When CsNO2 (cubic, Pm-3m) is measured, the density is 3.5 g/cm³. At the DFT (r2SCAN) level, CsNO2 (P3121) shows a density of 3.70 g/cm^3 and a ΔE vs. competing phases of -1 meV/atom.

At the DFT (r2SCAN) level, Ba4Ta2O9 (P321) shows a density of 6.98 g/cm^3 and an E_coh of 6.52 eV/atom.

According to r²SCAN+U, alpha-Sr2CrO4 has a density of 5.29 g/cm^3 and a ΔE vs. competing phases of -6 meV/atom.

According to r²SCAN+U, MgVO2 (I4_1/amd) has a density of 4.58 g/cm^3 and a ΔE vs. competing phases of 9 meV/atom.

According to DFT (r2SCAN), LaIrH6 (R-3m) has a density of 7.46 g/cm^3, a ΔE vs. competing phases of -88 meV/atom and an E_coh of 3.74 eV/atom.

According to r²SCAN+rVV10, NbCoPt2 (I4/mmm) has a density of 15.42 g/cm^3, a ΔE vs. competing phases of 28 meV/atom, an E_coh of 6.55 eV/atom and a DOS at the Fermi level of 0.34 per eV per atom.

According to DFT (r2SCAN), LiY2C (P-3m1) has a density of 3.53 g/cm^3, an E_coh of 4.63 eV/atom and a DOS at the Fermi level of 0.38 per eV per atom.

According to r²SCAN+U, KLaCoO3 (P4/mmm) has a density of 5.37 g/cm^3, a ΔE vs. competing phases of 117 meV/atom and a DOS at the Fermi level of 0.02 per eV per atom.

According to r²SCAN+rVV10, HfSnO3 (R-3c) has a density of 8.47 g/cm^3 and an E_coh of 6.40 eV/atom.

At the DFT (r2SCAN) level, Na3NiO3 (Pc) shows a density of 3.08 g/cm^3, a ΔE vs. competing phases of 28 meV/atom and an E_coh of 3.70 eV/atom.

According to DFT (r2SCAN), Li3Ti3O7 (R3) has a density of 3.72 g/cm^3, a ΔE vs. competing phases of 36 meV/atom and an E_coh of 5.93 eV/atom.

According to DFT (r2SCAN), Ba2CoTaO6 (I4/mmm) has a density of 7.60 g/cm^3 and an E_coh of 6.15 eV/atom.

According to DFT (r2SCAN), UPtAs (P-3m1) has a density of 13.34 g/cm^3, an E_coh of 5.68 eV/atom and a DOS at the Fermi level of 0.626 per eV per atom.

According to DFT (r2SCAN), KLuHgF6 (P-6) has a density of 7.50 g/cm^3, a ΔE vs. competing phases of 12 meV/atom and an E_coh of 4.36 eV/atom.

According to DFT (r2SCAN), CsCu2NiF9 (Cmmm) has a density of 4.63 g/cm^3, a ΔE vs. competing phases of 3 meV/atom, an E_coh of 3.70 eV/atom and a DOS at the Fermi level of 0.50 per eV per atom.

According to DFT (r2SCAN), SrTa2O6 (P-31m) has a density of 6.98 g/cm^3, a ΔE vs. competing phases of 35 meV/atom and an E_coh of 7.09 eV/atom.

According to DFT (PBE), CaCoN (P4_2/mmc) has a density of 4.19 g/cm^3, a ΔE vs. competing phases of -70 meV/atom, an E_coh of 4.67 eV/atom and a DOS at the Fermi level of 0.16 per eV per atom.

At the r²SCAN+rVV10 level, CsCaBi (P4/nmm) shows a density of 4.76 g/cm^3, a ΔE vs. competing phases of -99 meV/atom and an E_coh of 2.77 eV/atom.

At the DFT (r2SCAN) level, PtGeS (P2_13) shows a density of 9.69 g/cm^3, a ΔE vs. competing phases of 18 meV/atom and an E_coh of 4.83 eV/atom.

According to DFT (PBE), ScCo3B2 (P6/mmm) has a density of 6.58 g/cm^3, a ΔE vs. competing phases of -34 meV/atom, an E_coh of 5.83 eV/atom and a DOS at the Fermi level of 0.49 per eV per atom.

According to DFT (PBE), Nd3Au3Bi4 (I-43d) has a density of 11.20 g/cm^3 and a ΔE vs. competing phases of -54 meV/atom.

According to DFT (r2SCAN), Rb2PdF6 (Fm-3m) has a density of 4.17 g/cm^3 and an E_coh of 3.55 eV/atom.

At the DFT (r2SCAN) level, TiTaIr6B (P4/nmm) shows a density of 18.48 g/cm^3, a ΔE vs. competing phases of 53 meV/atom, an E_coh of 7.52 eV/atom and a DOS at the Fermi level of 0.43 per eV per atom.

At the DFT (PBE) level, NiPtO3 (R-3) shows a density of 9.30 g/cm^3, a ΔE vs. competing phases of 82 meV/atom and an E_coh of 4.48 eV/atom.